{"formula": "hafnium carbide (HfC)", "case": "(001)-oriented film, roughly 9 Å in thickness, outermost Hf sites occupied by Zr", "xc": "PBE", "WF [eV]": 3.77}
{"formula": "(010) monoclinic intermetallic Ag₂Ni₃Sn₂ surface", "sg": "Cm", "case": "d_slab = 8.0 Å", "xc": "PBEsol", "WF [eV]": 4.57}
{"formula": "(010) orthorhombic TiGeSi surface", "sg": "Fdd2", "case": "d_slab = 4.3 Å", "xc": "PBEsol", "WF [eV]": 4.20}
{"formula": "orthorhombic titanium niobium silicide (TiNbSi₂)", "sg": "Immm", "case": "(100) slab, d_slab = 7.1 Å", "xc": "PBE", "WF [eV]": 3.98}
{"formula": "monoclinic niobium cobalt telluride (NbCoTe₂)", "sg": "P2₁/c", "case": "two-dimensional crystal, 1-layer-thick film", "xc": "PBE", "WF [eV]": 4.35}
{"formula": "Co2AgCu", "sg": "Cm", "case": "(010) surface, 6.5 Å film", "xc": "vdW-DF-cx", "WF [eV]": 4.29}
{"formula": "CV2", "case": "(10-10) film, about 10 Å thick, with Nb for the outermost V", "xc": "PBEsol", "WF [eV]": 3.45}
{"formula": "(001) monoclinic Co₃Se₄ surface", "case": "d_slab = 10.6 Å", "xc": "LDA", "WF [eV]": 5.03}